Simulation summary

At the DFT (PBEsol) level, the (100) face of ScZn₂Ga₂ [I4/mmm] (thickness t = 3.9 Å) shows a DOS within ~0.2 eV of EF of 0.564 states/eV per atom.
At the r²SCAN+D3(BJ) level, a neutral Hf vacancy (site 1 of 3) in Hf3Ti2Se9Te [P3m1] (45-atom cell) shows a mean radial shift ⟨Δr⟩ of the defect's first neighbours (negative if inward) of -0.067 angstrom and a maximum host-atom displacement of 0.257 angstrom.